Bi4Te4SeS (P2/m) by LDA (VWN) (remark: doubtful: it includes the strain energy of another functional's geometry) -> mixing energy relative to Bi2Te2Se and Bi2Te2S in the R-3m structure 2.287 meV per atom